DFT results

Na2CuFe2O6 (C2) by r2SCAN meta-GGA -> formation energy from the elements -1.4 eV per atom